Simulation summary

## a-InGaO (In:Ga = 1:2), O atom (bonded to 1 In and 2 Ga; 2.66 Å from the defect) at an O vacancy (charge +2; the missing O was bonded to 3 Ga; nearest metals Ga at 1.8 Å, Ga at 2.1 Å, Ga at 2.8 Å, In at 3.1 Å and Ga at 3.5 Å)
HSE06 on r2SCAN geometries results
remark: such values missed their lab check; a learned potential made the glass
quadrupole coupling C_Q of ¹⁷O: -6.83 MHz